DFT results

GGA-PBEsol gives vanadium substituting for Co in D019 Co₃Mo (on 1 of 18 sublattice sites) a density of states within about 0.4 eV of the Fermi level of 1.043 states/eV per atom, a spin polarisation near the Fermi level of 0.04 %, a net spin moment of the cell of 1.67 μB and a largest spin moment on one atom of 0.282 μB.

GGA-PBEsol predicts that the (101̄0) surface of SnPtU (#189) (12.6 Å slab) has a density of states within about 0.2 eV of the Fermi level of 2.321 states/eV per atom, a spin polarisation near the Fermi level of 70.35 % and a largest spin moment on one atom of 2.375 μB.

OFR2 gives the (101) surface of D1a Ni₄W (11.9 Å slab) a density of states within about 0.2 eV of the Fermi level of 0.900 states/eV per atom.

HSE predicts that Se substituting for As (Se(As)) in AlAs (#136) (on 1 of 16 sublattice sites) has a computed widest gap near the Fermi level of 1.937 eV and a computed gap between filled and empty levels of 0.000 eV. Experimentally, undoped AlAs (phase not stated) has a band gap of 2.24 eV (4 K).

GGA-PBEsol predicts that the (112̄0) surface of PdPt₂Co (#166) (6.8 Å slab) has a mean distance to the nearest neighbour of 2.541 Å, a distance between the film's outermost nuclei of 5.413 Å and a shortest distance between two atoms of 2.377 Å.

HSE predicts that a neutral Cl monovacancy (V(Cl)) (site 1 of 3) in a sheet of CoAgCl₃ (supercell of 20 atoms) (remark: not the ground state; doubtful: the run may have ended in a false, metastable or unconverged electronic or spin state) has an electron affinity of 4.6 eV.

HSE gives Pd substituting for Rh (site 1 of 2) in La8Rh5Co (I-4) (1 in 10) a substitution energy of -0.2 eV.

PET-MAD-S 1.6 (machine-learned potential) predicts that a neutral Sn antisite on the Se site (Sn(Se)) in SnSc₄C₂Se (#187) (32-site supercell, all Δμ = 0 relative to the elemental phases) has a formation energy of 4.4 eV.